Calculated properties

LiCH3S3 [Pna21], neutral C vacancy, 64-atom cell, from the pure elements by PBE+D3 (remark: doubtful: it includes the strain energy of another functional's geometry) => formation energy -0.34 eV
tetragonal In<sub>7</sub>As<sub>6</sub>Sb [I-4m2, No. 119], neutral As<sub>In</sub> center (site 4 of 4), 28-atom cell, from the pure elements by GGA-PBEsol => formation energy 1.38 eV
WSSe, neutral V<sub>Se</sub> center in a sheet, 36-atom cell, from the pure elements by GGA-PBE (remark: doubtful: it includes the strain energy of another functional's geometry) => formation energy 2.39 eV
YCI, neutral Y-on-I antisite in a sheet, 24-atom cell, from the pure elements by SevenNet-l3i5 (machine-learned potential) => formation energy 3.26 eV
CuPt-ordered Ga<sub>2</sub>PAs [R3m, No. 160], neutral V<sub>P</sub> center, 28-atom cell, from the pure elements by GGA-PBEsol => formation energy 3.47 eV
Ruddlesden–Popper Sr3Ti2O7 [I4/mmm], neutral Ti vacancy, 24-atom cell, from the pure elements by GGA-PBE => formation energy 14.56 eV
Si2CGe [P3m1], neutral C vacancy (site 1 of 2), 32-atom cell, from the pure elements by PET-OMat-S (machine-learned potential) => formation energy -1.12 eV
cubic Mo<sub>7</sub>W [Im-3m, No. 229], neutral Mo<sub>W</sub> center, 32-atom cell, Mo-rich by PET-OMat-S (machine-learned potential) => formation energy 0.00 eV
Laves phase KBi<sub>2</sub>, neutral V<sub>Bi</sub> center, 24-atom cell, Bi-rich by GGA-PBE (remark: doubtful: the k-mesh, or the interpolation on it, may be too coarse) => formation energy 0.89 eV
hexagonal WMoO<sub>2</sub>S<sub>2</sub> [P-6m2, No. 187], neutral V<sub>Mo</sub> center, 24-atom cell, from the pure elements by PBE+D3(BJ) => formation energy 4.16 eV
MnO [R-3m], neutral Mn vacancy, 28-atom cell, Mn-rich by DFT-LDA (remark: doubtful: it includes the strain energy of another functional's geometry) => formation energy 0.30 eV
cubic Laves phase NbCo<sub>2</sub>, neutral Nb<sub>Co</sub> center, 24-atom cell, Nb-rich by SevenNet-0 (machine-learned potential) => formation energy 0.44 eV
monoclinic Na<sub>2</sub>GaAlO<sub>4</sub> [Pc, No. 7], neutral V<sub>Ga</sub> center, 32-atom cell, from the pure elements by SevenNet-l3i5 (machine-learned potential) => formation energy 9.59 eV
cubic Ba<sub>4</sub>As<sub>3</sub> [I-43d, No. 220], neutral V<sub>As</sub> center, 28-atom cell, As-rich by GGA-PBEsol => formation energy 0.38 eV
Hf2ZrSi3N8 [P1], neutral N vacancy (site 1 of 8), 28-atom cell, from the pure elements by GGA-PBEsol => formation energy 3.83 eV
monoclinic Sn<sub>2</sub>Si<sub>3</sub>Ge<sub>5</sub> [Cm, No. 8], neutral Ge<sub>Si</sub> center (site 1 of 2), 30-atom cell, from the pure elements by r²SCAN+rVV10 => formation energy -0.02 eV
trigonal SnSi<sub>5</sub>C<sub>6</sub> [P3m1, No. 156], neutral Li<sub>i</sub> center, 48-atom cell, from the pure elements by SevenNet-l3i5 (machine-learned potential) => formation energy 1.34 eV
alpha-lead(II) oxide [P4/nmm, No. 129], neutral V<sub>O</sub> center, under -1.5% of biaxial strain in the (001) plane, 32-atom cell, O-rich by rev-vdW-DF2 => formation energy 3.64 eV
CuZnS2 [P3m1], neutral Li interstitial, under +2% of biaxial strain in the (0001) plane, 36-atom cell, from the pure elements by PET-MAD-S 1.6 (machine-learned potential) => formation energy -2.19 eV
2H-MoSe2 [P63/mmc], neutral Se vacancy, 24-atom cell, Se-rich by PBE+D3(BJ) => formation energy 3.16 eV
trigonal Mg<sub>3</sub>CdZn<sub>2</sub>O<sub>6</sub> [P3m1, No. 156], neutral V<sub>Mg</sub> center (site 1 of 3), 36-atom cell, from the pure elements by PET-OMat-S+D3(BJ) (machine-learned potential) => formation energy 8.68 eV
trigonal SrCd<sub>2</sub>PSb [P3m1, No. 156], neutral Sb<sub>Cd</sub> center (4-fold site), 30-atom cell, from the pure elements by PET-OMat-S (machine-learned potential) => formation energy 1.40 eV
GaNbO4 [Pmc21], neutral O vacancy (site 2 of 4), 24-atom cell, from the pure elements by DFT-LDA (remark: doubtful: it includes the strain energy of another functional's geometry) => formation energy 6.35 eV
rhombohedral Sn<sub>2</sub>GeSi<sub>5</sub> [R3m, No. 160], neutral Si<sub>Ge</sub> center, 32-atom cell, from the pure elements by r²SCAN => formation energy 0.06 eV
orthorhombic SnSi<sub>3</sub> [Cmcm, No. 63], neutral F<sub>i</sub> center, 32-atom cell, Si-rich by GGA-PBEsol => formation energy -2.06 eV
monoclinic Ga<sub>3</sub>AlO<sub>6</sub> [Cm, No. 8], neutral Al<sub>Ga</sub> center (site 1 of 3), 30-atom cell, from the pure elements by MACE-MPA-0 (machine-learned potential) => formation energy -2.93 eV
trigonal Mo<sub>2</sub>V<sub>2</sub>SeTe<sub>7</sub> [P3m1, No. 156], neutral Vac<sub>Te</sub> center (site 6 of 7), 36-atom cell, from the pure elements by r²SCAN+rVV10 => formation energy 0.40 eV
orthorhombic tantala [Cmmm, No. 65], neutral V<sub>O</sub> center (site 1 of 3), 28-atom cell, Ta-rich by MACE-MPA-0 (machine-learned potential) => formation energy 0.87 eV
orthorhombic Sr<sub>2</sub>Ni<sub>2</sub>SiGe [Pmm2, No. 25], neutral V<sub>Si</sub> center, 24-atom cell, from the pure elements by SevenNet-0 (machine-learned potential) => formation energy 1.97 eV
rhombohedral SrMgSe<sub>2</sub> [R-3m, No. 166], neutral V<sub>Se</sub> center, under -1.5% of biaxial strain in the (0001) plane ({111} on the underlying cubic axes), 28-atom cell, from the pure elements by GGA-PBE (remark: doubtful: it includes the strain energy of another functional's geometry) => formation energy 4.41 eV
shandite Ni<sub>3</sub>Sn<sub>2</sub>S<sub>2</sub>, neutral V<sub>S</sub> center, 28-atom cell, from the pure elements by MACE-MPA-0 (machine-learned potential) => formation energy 1.94 eV
monoclinic Mo<sub>4</sub>S<sub>5</sub>Se<sub>3</sub> [Pm, No. 6], neutral Se<sub>S</sub> center (site 4 of 5), 24-atom cell, from the pure elements by PBE+D3(BJ) => formation energy 0.49 eV